* ZnTe (F-43m) with In on 6.25% of the Zn sites (1.1×10²¹ cm⁻³), periodic array of neutral dopants, at the undoped r2SCAN+rVV10 lattice, no spin-orbit coupling: TASK on r²SCAN geometries (remark: not checked against measurements; the conduction band edge is ill-defined) dopant-induced shift of the lowest split conduction-band-edge level in the minority spin channel -0.299 eV, minority-spin spectral weight of the lowest CBM sublevel 48 %, minority-spin CB edge shift (doped − undoped), second-lowest split level 0.139 eV, host CBM character of the second-lowest CBM-derived minority-spin level 50 %
* titanium-doped 2H-MoS2 (P63/mmc) at a doping level of 7.7×10²⁰ atoms/cm³ (4.17% Mo-site substitution), neutral dopants periodically arranged in the layered bulk, cell fixed to the undoped r2SCAN+rVV10 one, spin-orbit interaction omitted: HSE06 on r²SCAN+rVV10 geometries (remark: not checked against measurements) doping-induced energy shift of the bottom level of the split CB edge manifold 0.007 eV, spectral weight of the lowest level formed by splitting of the conduction band edge Ec 33 %, ΔE of the second-lowest split CBM level (doped minus undoped) 0.062 eV, fraction of conduction-band-edge spectral weight in the second lowest of the split levels 48 %, energy shift due to doping of the third-lowest-lying level of the split conduction band bottom 0.131 eV, spectral weight of the third-lowest split conduction-band-edge level 14 %
* InGaZnO4 (R3m) with Pb on 25% of the Ga sites (3.1×10²¹ cm⁻³), crystal with Ga and Zn in separate layers, periodic array of neutral dopants, at the undoped r2SCAN lattice, no spin-orbit coupling: TASK on r²SCAN geometries (remark: not checked against measurements; its carriers are neither clearly free nor bound; the conduction band edge is ill-defined) shift ΔE of the lowest CBM-derived majority-spin level upon doping -1.625 eV, majority-spin spectral weight of the lowest CBM sublevel 60 %, energy shift upon doping of the second-lowest majority-spin level of the split conduction band minimum 1.141 eV, w2 of the split conduction band minimum (majority spin) 38 %
* MgZnO2 (Pmc21) with Ge on 12.5% of the Mg sites (2.6×10²¹ cm⁻³), ordered alloy, periodic array of neutral dopants, at the undoped r2SCAN lattice, no spin-orbit coupling: LAK on r²SCAN geometries (remark: not checked against measurements; the host is distorted throughout the cell; the conduction band edge is ill-defined) doping-induced energy shift of the bottom level of the split CB edge manifold -1.831 eV, spectral weight of the lowest level formed by splitting of the conduction band edge Ec 34 %, ΔE of the second-lowest split CBM level (doped minus undoped) 0.822 eV, fraction of conduction-band-edge spectral weight in the second lowest of the split levels 59 %